First-principles data

[r²SCAN] orthorhombic MoNb4TaW10 [Amm2]: volume = 16.5 Å³/atom
[MS-PBEl] tetragonal MoTaW [I4mm]: density of states within about 0.2 eV of the Fermi level = 0.387 states/eV per atom, mean Fermi velocity = 8.025 10⁵ m/s
[MACE-MPA-0 (machine-learned potential)] trigonal Li2Se2Sr (11-20) surface [P-3m1], 12.9 Å slab: surface energy = 0.55 J/m2
[HSE12] tetragonal BaFe2Si2 (100) surface [I4/mmm], 8.1 Å slab: density of states within about 0.2 eV of the Fermi level = 0.238 states/eV per atom, spin polarisation near the Fermi level = 95.18 %, largest spin moment on one atom = 2.919 μB
[HSE06+D3] orthorhombic O4Sn3Zn [Amm2]: calculated band gap = 1.30 eV
[SOGGA] monoclinic CaO4Y (010) surface [Cm], 7.5 Å slab: electron affinity = 4.92 eV
[PBEsol+SOC] hexagonal Sc5Si3 [P63/mcm], Rh_Sc center (8-fold site), 1 in every 20 substituted: density of states within about 0.4 eV of the Fermi level = 0.703 states/eV per atom
[TASK] cubic InRh7 [Fm-3m]: density of states within about 0.4 eV of the Fermi level = 0.987 states/eV per atom